DFT results

HSE06 predicts that a •N≡Si2Ga dangling bond with an added H, near the interface of Si3N4 on polar-face GaN (interface 1, GaN (0001) (Ga face)/amorphous Si3N4, d = 1.3 Å into the Si3N4) (remark: one site in one model; a lower structure may be missing; not checked against measurements) has an Eb,H (positive if bound) w.r.t. interstitial H 1.8 Å into amorphous Si3N4 at EF = GaN mid-gap of -0.17 eV and a H passivation (binding) energy vs. interstitial H at 1.8 Å depth in amorphous Si3N4, EC − EF = 0 in GaN, positive if bound of -0.17 eV.